DFT results

Cu$_7$MgS$_5$Se$_3$ (No. 156), (0001)-plane biaxial strain: +0.5% / DFT (PBEsol) / DOS within ~0.4 eV of E$_F$: 0.745 states/eV per atom / strain energy per atom: 0.239 meV per atom / average in-plane stress (σ$_{xx}$ + σ$_{yy}$)/2 (tensile > 0): 0.466 GPa
Ti5Ir6Cu (Immm) / r2SCAN+rVV10 / DOS within ~0.4 eV of E$_F$: 0.638 states/eV per atom
HfZr2Ru4Ge2Si2 (Immm) / DFT (PBEsol) / DOS within ~0.4 eV of E$_F$: 0.624 states/eV per atom
NiO (Fm-3m) / EV93 (remark: doubtful) / DOS within ~0.4 eV of E$_F$: 0.294 states/eV per atom / largest local magnetic moment (spin contribution): 1.606 Bohr magnetons [expt.: ordered moment = 2 μB (rock salt, for Ni)]